First-principles data

When the reaction TiCpCl2* → TiCpCl* + Cl* on Si/Ti-terminated C54-TiSi2(131) (axes a < b < c) is calculated with rev-vdW-DF2 (remark: this method puts whole depositions too far uphill), the reaction energy (each species adsorbed separately) is -0.24 eV. When the (Sr$_{Hf}$–N$_{O}$) defect complex in monoclinic HfO$_2$ in P2$_1$/c (charge +2, spin 1/2, on the O site with 3 Hf at a mean 2.08 Å, about C1 symmetry, nucleus: O with 1 N at 1.38 Å and 3 Hf at 2.24 to 2.37 Å, 1.38 Å from the atom with the most spin) is calculated with DD-PBE0 on HSE06 geometries, the isotropic ¹⁷O hyperfine coupling a is -12.9 MHz, the axial ¹⁷O hyperfine coupling b (A∥ = a + 2b) is -20.7 MHz, the quadrupole coupling eQVzz/h of ¹⁷O is -11.7 MHz and the net spin on the atom (in its Voronoi cell) is 0.105 electrons. When a 4-atom Co cluster on bare rutile TiO2(110) (unreacted with the surface) is calculated with HSE06+D3(BJ)//r²SCAN+rVV10 (remark: the same calculation in r2SCAN+rVV10 missed its lab check; another search's cluster is lower in this method; the program warned about an electronic state; depends on the slab's thickness), the energy of the heaped or upright form less the flat-lying form is 0.34 eV. We ran DFT-HSE06 on oxygen vacancy near the a-Y$_2$O$_3$/a-SiO$_2$ interface (0.7 Å into the amorphous Y2O3 from interface 1, total charge 0, reaction: the O vacancy + H2 → 2 H on its cations) (remark: one path at one site in one model; the H2 is bound to the site; not checked against measurements) and found that its forward barrier is 0.06 eV, its reverse barrier is 1.34 eV and its reaction energy (final less initial state) is -1.28 eV. When a Re$_{Ga}$ center in β-Ga$_2$O$_3$ in C2/m (charge +1, spin 3/2, on the Ga site with 6 O at a mean 2.00 Å, about Cs symmetry, nucleus: Ga with 6 O at 1.91 to 2.14 Å, 3.15 Å from the atom with the most spin, mean of 2 alike) is calculated with PBEsol on HSE06 geometries (remark: the isotropic part lacks core polarization), the isotropic ⁶⁹Ga hyperfine coupling a is 55.8 MHz and the axial ⁶⁹Ga hyperfine coupling b (A∥ = a + 2b) is 1.19 MHz. We ran r²SCAN-D4//ωB97X-D3(BJ) on the gas-phase conversion of Ti(NH$_2$)I$_3$ to Ti(NH$_2$)$_2$I$_2$ via protonolysis by NH$_3$ with release of HI (remark: the same calculation in ωB97M-V missed its lab check on activation energies; the saddle lies below the separated products) and found that its activation enthalpy at 298 K (from separated reactants, singlet path) is 35.2 kJ/mol. We ran HSE06 on r²SCAN geometries on an O atom (bonded to 2 In, 1 Ga and 1 Zn; 3.40 Å from the defect) at an O vacancy holding two H (charge 0; as two H on metals; the missing O was bonded to 2 In and 2 Ga; nearest metals Ga at 1.6 Å, Ga at 1.9 Å, In at 2.9 Å, In at 3.4 Å and In at 3.5 Å) in amorphous indium gallium zinc oxide with an atomic ratio of In:Ga:Zn = 3:2:1 (remark: such values missed their lab check; a learned potential made the glass; includes a lasting rearrangement of the glass) and found that its quadrupole coupling C_Q of ¹⁷O is 2.11 MHz. When the band of the antisymmetric C-H stretch of CH3 bonded to Si (2 modes per cell) at the reacting site before the step SiMe3* → SiMe2* + Me* (earlier: SiMe3(NMe2) dissociates at its bond to NMe2) on clean Ru(0001) surface (cell area 1.0 nm²) is calculated with rev-vdW-DF2 (remark: not checked against measurements), the infrared intensity (per cell, field normal to the surface) is 3.3 km/mol. When the (H$_{i}$–Ti$_{Si}$) defect complex in 4H-CSi (most favourable atomic arrangement for each defect charge) is calculated with DFT-r2SCAN (remark: not checked against measurements), the lowest principal value of the elastic dipole (positive if it expands the crystal) (charge -1, Fermi level at the valence band top) is 10.4 eV, the middle principal value of the elastic dipole (positive if it expands the crystal) (charge -1, Fermi level at the valence band top) is 10.6 eV and the highest principal value of the elastic dipole (positive if it expands the crystal) (charge -1, Fermi level at the valence band top) is 12.4 eV. When a Re$_{Ti}$ center in tetragonal O$_3$SrTi in I4/mcm (charge +2, spin 1/2, about C1 symmetry, nucleus: Re with 6 O at 1.84 to 1.96 Å, part of the defect and with the most spin) is calculated with DFT-HSE06 (remark: some of the distortion may be the host's own), the net spin on the atom (in its Voronoi cell) is 0.655 electrons, the net s spin on the atom (in its PAW sphere) is 0.006 electrons, the net p spin on the atom (in its PAW sphere) is 0.005 electrons and the net d spin on the atom (in its PAW sphere) is 0.687 electrons. When the (Nb$_{Zr}$–Ga$_{Zr}$) defect complex in monoclinic O$_2$Zr in P2$_1$/c (charge +1, spin 1/2, about C1 symmetry, nucleus: O with 3 Zr at 2.04 to 2.20 Å, 2.73 Å from the atom with the most spin) is calculated with r²SCAN on HSE06 geometries (remark: a lower, rearranged state exists; the sign means little, as η is near 1), the quadrupole coupling eQVzz/h of ¹⁷O is 1.22 MHz. When a single Ru adatom at a type-A step edge (square microfacet) of Au(111) is calculated with transition-state theory on r²SCAN+rVV10 (remark: this method missed its lab check on barriers; the adatom is metastable, as it's lower once it enters or rearranges the surface; the prefactor is assumed, and may be tenfold off; only a scale, as the barrier is under 3 kT), the rate per path of descending the step by exchange (25 °C) is 1.5e+12 s⁻¹, the rate per path of descending the step by exchange (100 °C) is 1.6e+12 s⁻¹, the rate per path of descending the step by exchange (250 °C) is 1.8e+12 s⁻¹ and the rate per path of descending the step by exchange (400 °C) is 1.9e+12 s⁻¹.